N dangling bond (backed by three Ga) with added H near the interface of Al2O3 on GaN(0001), Al₂O₃/GaN interface 2, nitrogen-polar (000-1) orientation of the GaN, 1.3 Å into the GaN / HSE (remark: one site in one model; a lower structure may be missing; not checked against measurements) / binding energy (positive if bound) relative to interstitial H 5.1 Å into the GaN (Fermi level at the VBM of GaN): 1.76 eV / binding energy (positive if bound) relative to interstitial H 5.1 Å into the GaN (Fermi level at mid-gap of GaN): 3.11 eV / binding energy (positive if bound) relative to interstitial H 5.1 Å into the GaN (Fermi level at the CBM of GaN): 2.42 eV